Calculated properties

bare amorphous InGaZnO4, O atom (bonded to C) of intact adsorbed CO, coverage 0.86 per nm² by HSE06 ΔSCF on r²SCAN+rVV10 geometries (remark: not checked against measurements; one small patch, and a learned potential made the glass; a bond of the surface opens) → ΔEB(O 1s) relative to C-bonded O in CO gas -6.09 eV